Calculations on an O vacancy near the interface of SiO2 on Si(001) (model 3) (2.0 Å into the amorphous SiO2 from interface 1, total charge +1, reaction: among the atoms of Si-H-Si, a step that breaks Si-H and forms Si-Si and O-H) with r2SCAN + harmonic transition-state theory (remark: one path at one site in one model; a more direct path may be much lower; the products have a lower arrangement; only H's modes are counted; no tunnelling; not checked against measurements) yield a reverse H/D kinetic isotope effect at 125 °C of 4.5 and a reverse H/D kinetic isotope effect at 400 °C of 2.5.

With r2SCAN + harmonic transition-state theory, we obtain for near-interfacial oxygen vacancy in the HfSiO4/Si(001) system (2.7 Å into the amorphous HfSiO4 from interface 1, the upper (001) face of Si against HfSiO4, total charge +1, reaction: H in the O vacancy → the vacancy + H on a nearby anion) (remark: one path at one site in one model; the products have a lower arrangement; only H's modes are counted; no tunnelling; not checked against measurements) a reverse H/D kinetic isotope effect at 125 °C of 1.5 and a reverse H/D kinetic isotope effect at 400 °C of 1.4.